Simulation summary

With r²SCAN, we obtain for tetragonal Ca3SiSe5 [P42/mcm, #132] a density of 3.45 g/cm³, an energy above competing phases of 165 meV/atom and a cohesive energy of 4.18 eV/atom.

With r2SCAN+rVV10, we obtain for rhombohedral Te3SeO12 [R-3, #148] a formation energy of -0.82 eV/atom.

Calculations on monoclinic Sr3Sc2P4 [C2/c, #15] with r²SCAN yield a calculated least direct gap of 1.80 eV.

Calculations on tetragonal CuIn2WO4 [P4/nmm, #129] with r²SCAN yield a density of 6.13 g/cm³, an energy above competing phases of 299 meV/atom, a cohesive energy of 4.78 eV/atom and a states at Fermi level of 0.15 per eV per atom.